Within r²SCAN, the zirconium nickel silicide ZrNi4Si2 [#136] is found to have a ρλ figure of merit along the worst transport axis of 16.0 ×10⁻¹⁶ Ω m². Within r²SCAN, KNd(SO4)2 [#14] is found to have a compression modulus of 44 GPa.